{"formula": "C8H8N2O4S2", "sg": "P2_1/c", "xc": "r2SCAN+rVV10", "first-neighbor distance r(C–H) [angstrom]": 1.09, "first-neighbor distance r(C–O) [angstrom]": 1.21, "first-neighbor distance r(C–N) [angstrom]": 1.37, "first-neighbor distance r(C–S) [angstrom]": 1.63}